DFT results

substitutional Ta at the Ti site 2.8 Å below the Si/Ti-terminated C54-TiSi2(131) surface, indices refer to a cell with a < b < c | r²SCAN+rVV10 on rescaled rev-vdW-DF2 geometries (remark: the same calculation in rev-vdW-DF2 missed its lab check on pure metals) | formation energy of substitutional Ta on the Ti site (referenced to the elemental solids): 0.16 eV | energy change on moving the impurity to this site from an equivalent site 4.6 Å below the surface: 0.00 eV